DFT results

We ran r2SCAN on tetragonal Ga4PtIr3 (P4/mmm) and found that its density of states within about 0.2 eV of the Fermi energy is 0.211 states/eV per atom.
We ran HISS on the tetragonal MgCa4(110) surface (I4/m) (20.3 Å thick) and found that its density of states within about 0.2 eV of the Fermi energy is 0.929 states/eV per atom.
We ran PBEsol on the tetragonal Au6NiPd(100) surface (I4/mmm) (8.1 Å thick) (remark: doubtful) and found that its density of states within about 0.2 eV of the Fermi energy is 0.661 states/eV per atom.
We ran LDA on the tetragonal CuScY(100) surface (P4/nmm) (11.1 Å thick) and found that its density of states within about 0.2 eV of the Fermi energy is 1.363 states/eV per atom.
When the hexagonal In3PdRu2Sc3(10-10) surface (P-62m) (13.2 Å thick) is calculated with r2SCAN, the density of states within about 0.2 eV of the Fermi energy is 0.744 states/eV per atom.
We ran r2SCAN+D3(BJ) on RuCuZn2 (R-3m) (remark: doubtful) and found that its density of states within about 0.2 eV of the Fermi energy is 0.468 states/eV per atom.
We ran r2SCAN+D3(BJ)-ATM+SOC on rhombohedral GaIrCaBa (R3m) and found that its density of states within about 0.2 eV of the Fermi energy is 0.652 states/eV per atom and its Fermi-surface average of vF is 2.735 10⁵ m/s.
When the (001) surface of V2Ru2Ga (Cmcm) (8.3 Å film) is calculated with WC, the density of states within about 0.2 eV of the Fermi energy is 0.898 states/eV per atom.